First-principles data

unsupported (101) nanosheet comprising 5 cationic layers of t-Hf0.5Zr0.5O2 (P42/nmc), indexed on a 3.6 × 3.6 × 5.2 Å cell, Hf and Zr in alternate planes, with 5 H2O taken up on each face per 45 Å² cell by r2SCAN+rVV10 (remark: not checked against measurements; some molecules are loosely bound and turn easily; sensitive to the arrangement of H) → spacing between cation layers 1 and 2 (counted from the face with the higher vacuum level) 3.000 Å, spacing between cation layers 2 and 3 (counted from the face with the higher vacuum level) 2.974 Å, spacing between cation layers 3 and 4 (counted from the face with the higher vacuum level) 2.965 Å, spacing between cation layers 4 and 5 (counted from the face with the higher vacuum level) 2.980 Å
m-HfO2 (110) slab in vacuum (P21/c, 8 cation layers), at +3% biaxial strain, bare by r2SCAN+rVV10 (remark: not checked against measurements) → spacing between cation layers 1 and 2 (counted from the surface, mean of both faces) 1.171 Å, spacing between cation layers 2 and 3 (counted from the surface, mean of both faces) 2.266 Å, spacing between cation layers 3 and 4 (counted from the surface, mean of both faces) 1.352 Å, spacing between cation layers 4 and 5 (counted from the surface, mean of both faces) 2.165 Å
unsupported 8-cation-layer (011) slab cleaved from ferroelectric o-ZrO2 (Pca21), polar axis c, with 1 × (Cl⁻ added on the positive face and H⁺ added on the negative face) per 38 Å² cell by r2SCAN+rVV10 (remark: not checked against measurements) → spacing between cation layers 1 and 2 (counted from the polarization's positive face) 1.404 Å, spacing between cation layers 2 and 3 (counted from the polarization's positive face) 1.982 Å, spacing between cation layers 3 and 4 (counted from the polarization's positive face) 1.735 Å, spacing between cation layers 4 and 5 (counted from the polarization's positive face) 1.841 Å, spacing between cation layers 5 and 6 (counted from the polarization's positive face) 1.750 Å, spacing between cation layers 6 and 7 (counted from the polarization's positive face) 1.881 Å